Task: estimate the PBEsol result for a neutral nickel antisite on the titanium site in TiRh₂Ni (P4/mmm, no. 123) (32 atoms/cell).
Answer: density of states within about 0.4 eV of the Fermi level 1.061 states/eV per atom, spin polarisation near the Fermi level -2.40 %, net spin moment of the cell 1.395 μB and largest spin moment on one atom 0.472 μB